As1 Co1 S1 (space group Pbca, orthorhombic) / r2SCAN meta-GGA / density 6.33 g/cm^3 / decomposition energy ΔEd (compound minus competing phases) -62 meV per atom / cohesive energy per atom 4.00 eV/atom [observed: As1 Co1 S1 (cobaltite, Pca21): density 6.3 g/cm³]
Al2 C2 W1 (space group P6₃/mmc, hexagonal), spin-restricted / HSE06 hybrid DFT / density 7.82 g/cm^3
WSeS (space group P-3m1) / r²SCAN+rVV10 / density 8.43 g/cm^3 / decomposition energy ΔEd (compound minus competing phases) 13 meV per atom / cohesive energy per atom 5.46 eV/atom
Ir1 Li2 (space group P6/mmm, hexagonal) / r2SCAN meta-GGA / density 8.66 g/cm^3 / cohesive energy per atom 3.64 eV/atom / D(EF) 0.194 per eV per atom
Ca3B7C13 (space group Pmm2) / DFT (PBEsol) / density 2.23 g/cm^3 / decomposition energy ΔEd (compound minus competing phases) 64 meV per atom / D(EF) 0.19 per eV per atom
AgBi8Cu7O8Se2S6 (space group C2) / r²SCAN+rVV10 / density 8.56 g/cm^3 / decomposition energy ΔEd (compound minus competing phases) 13 meV per atom / cohesive energy per atom 3.88 eV/atom
Al1 N6 Ta3 (space group Ia3̄, cubic) / r2SCAN meta-GGA / density 9.77 g/cm^3 / decomposition energy ΔEd (compound minus competing phases) 89 meV per atom / cohesive energy per atom 6.88 eV/atom
Cu4 Sn1 (space group R3̄m, rhombohedral) / r²SCAN+rVV10 / density 9.31 g/cm^3 / cohesive energy per atom 3.95 eV/atom / D(EF) 0.234 per eV per atom